Simulation summary

- NiSn2 [I4/mcm]: DFT-LDA density of states within about 0.2 eV of the Fermi energy 0.470 states/eV per atom
- PtCo₂Ge₂ [P4/mbm]: rSCAN density of states within about 0.2 eV of the Fermi energy 0.617 states/eV per atom
- Pd₄AuCuSn₄ [Pm]: DFT-LDA density of states within about 0.2 eV of the Fermi energy 0.361 states/eV per atom
- W₂PtAl₃ [R-3m], with the lattice vectors of Ta₂PtAl₃: PBEsol+SOC density of states within about 0.2 eV of the Fermi energy 0.520 states/eV per atom
- Mn₆C [P-31m]: GGA-PBEsol density of states within about 0.2 eV of the Fermi energy 1.012 states/eV per atom, G_Hill 165.5 GPa, Young's modulus (Voigt–Reuss–Hill average) 421.6 GPa, C11 527.8 GPa, C12 189.5 GPa, C13 209.3 GPa
- HfMnCoRh [F-43m], +1% strain applied along the [001] axis: WC density of states within about 0.2 eV of the Fermi energy 0.485 states/eV per atom, mean carrier speed at the Fermi energy 3.325 10⁵ m/s, spin polarization near the Fermi level 27.64 %, maximum site-projected spin moment 3.603 μ_B
- Ta₂FeIr₃ [Cmmm]: r²SCAN density of states within about 0.2 eV of the Fermi energy 0.408 states/eV per atom, G_Hill 143.6 GPa, Young's modulus (Voigt–Reuss–Hill average) 373.4 GPa, Voigt-Reuss-Hill Poisson ratio ν_VRH 0.300, longitudinal sound velocity vl (polycrystalline) 5.167 km/s, transverse acoustic velocity vT in polycrystalline form 2.761 km/s
- MnPdN₂ [I-42d]: AM05 density of states within about 0.2 eV of the Fermi energy 0.790 states/eV per atom
- SrMg₂Au₂In₂ [R-3m]: rSCAN density of states within about 0.2 eV of the Fermi energy 0.370 states/eV per atom
- MnAu₆Ag₂ [C2/m], +1.2% isotropic strain within the (100) plane: DFT-LDA density of states within about 0.2 eV of the Fermi energy 0.317 states/eV per atom, spin polarization near the Fermi level -7.65 %, maximum site-projected spin moment 4.128 μ_B
- Sc₄AlInSi₄ [P4/m], +4.5% shear deformation between [110] and [001]: r²SCAN density of states within about 0.2 eV of the Fermi energy 0.338 states/eV per atom, energy relative to the unstrained structure 10.29 meV/atom, shear stress 4.067 GPa
- LaPtAuZn₂ [P4/nmm]: GGA-PBEsol density of states within about 0.2 eV of the Fermi energy 0.557 states/eV per atom
- CrSi [P2₁3], +3% isotropic strain within the (111) plane: GGA-PBEsol (remark: doubtful: the average over energy may be far from the value at the Fermi level itself, and can even change the other way) density of states within about 0.2 eV of the Fermi energy 1.117 states/eV per atom
- Ba₂Pd₆GeAs [R-3m]: HSE density of states within about 0.2 eV of the Fermi energy 0.376 states/eV per atom, G_Hill 23.56 GPa, Young's modulus (Voigt–Reuss–Hill average) 64.82 GPa, C11 130.3 GPa, C12 67.77 GPa, C13 68.09 GPa
- Sr₂TiNbO₆ [Fm-3m]: DFT-LDA density of states within about 0.2 eV of the Fermi energy 0.204 states/eV per atom
- BaCoZnAl [R3m], +4.5% biaxial strain parallel to (11-20), zero out-of-plane strain: OFR2 density of states within about 0.2 eV of the Fermi energy 0.850 states/eV per atom, mean carrier speed at the Fermi energy 3.025 10⁵ m/s